DFT results

α-cristobalite SiO$_2$(101) with a single-silanol surface concentration of 4.9 × 10¹⁴ cm⁻², reaction O-Si(OEt)3* + NH2 → O-Si(OEt)2(OCHMe)* + NH3 (hydrogen abstraction by a radical; following O-H* + Si(OEt)4 → O-Si(OEt)3* + EtOH; the grafted Si is bonded to one O of the surface), simulation box cross-sectional area: 1.63 nm2 by rev-vdW-DF2//r2SCAN+rVV10 (remark: not checked against measurements; depends by tenths of an eV on whether the radical is hydrogen-bonded; depends on whether the radical takes a hydrogen bond) => transition-state energy above the adsorbed reactants 0.05 eV, ΔE$_{TS}$ (vs. separated reactants) -0.12 eV, transition-state energy relative to the adsorbed products 0.69 eV, overall barrier for reaction and desorption, taken as the largest uphill energy difference from any earlier to any later state 0.26 eV
Ge(110) with a single hydrogen atom chemisorbed on each first-layer germanium atom, etch step (*Ge)(*GeH)2GeF + HF(g) + NH3(g) → (*GeH)2GeF2 + *GeH + NH3(g) (HF breaking the Ge-Ge back bond, with NH3 as the proton's relay), simulation box with 1.36 nm² in-plane area by HSE06-D3(BJ)//r2SCAN+rVV10 (remark: r2SCAN+rVV10 missed its lab check on barriers; a higher saddle may lie on the way; a lower path may exist; the saddle covers only a later part of the step) => intrinsic activation barrier (referenced to the adsorbed reactants) 1.78 eV, ΔE$_{TS}$ vs. isolated reactants 0.77 eV